First-principles data

Zn4Be12PoSe15 (Cm) was studied in HSE06 with spin-orbit coupling, where its spin splitting at the conduction edge in HSE06 equals 0.000 meV, its linear coefficient of the conduction edge's spin splitting in HSE06 equals 0.01 eV Å, its share of Rashba's pattern in the conduction edge's spins in HSE06 equals 0.00 %, its valley splitting of the valence edge in HSE06 equals 0.000 meV and its excess of the least direct gap over the band gap with spin-orbit coupling in HSE06 equals 0.00 eV.